Calculations on the (0001) surface of SrBi2O6 (P-31m) with band alignment (HSE06, as a correction to r2SCAN+rVV10) (remark: about 1.9 eV more on a face of like energy) yield a barrier for holes from rutile TiO2 by HSE06 of -1.75 eV.
Calculations on the (110) face of BiTiNbO₆ (Pna2₁, #33) (against: TiO2) with band alignment (HSE06, as a correction to r2SCAN+rVV10) (remark: about 0.7 eV more on a face of like energy) yield a barrier for holes from rutile TiO2 by HSE06 of -2.02 eV and a limiting barrier from rutile TiO2 by HSE06 of -2.02 eV.